First-principles data

trigonal NbWSiC3 in No. 156 by PET-OMat-S (machine-learned potential) => shear modulus (Hill average) 54.34 GPa, Young's modulus (Hill average) 149.6 GPa, elastic constant C11 294.9 GPa, elastic constant C12 134.0 GPa, elastic constant C13 142.6 GPa, elastic constant C33 404.8 GPa
tetragonal calcium strontium antimonide (CaSrSb) in No. 139 by PBEsol => shear modulus (Hill average) 23.18 GPa, Young's modulus (Hill average) 55.90 GPa, elastic constant C11 55.73 GPa, elastic constant C12 9.58 GPa, elastic constant C13 17.84 GPa, elastic constant C33 95.07 GPa
monoclinic Ge4Se3S in No. 8 by PET-OMat-S (machine-learned potential) => shear modulus (Hill average) 5.82 GPa, Young's modulus (Hill average) 14.98 GPa, Poisson's ratio (Hill average) 0.287, longitudinal speed of sound in a polycrystal 2.223 km/s, transverse speed of sound in a polycrystal 1.214 km/s, elastic Debye temperature 130.6 K
monoclinic Cd2As3P in No. 5 by PBEsol => shear modulus (Hill average) 22.07 GPa, Young's modulus (Hill average) 57.17 GPa, highest zone-centre vibration of the computed cell 361.7 cm⁻¹, energy of mixing from CdAs2 and CdP2 in the I4122 structure 11.05 meV/atom, Poisson's ratio (Hill average) 0.295, longitudinal speed of sound in a polycrystal 3.694 km/s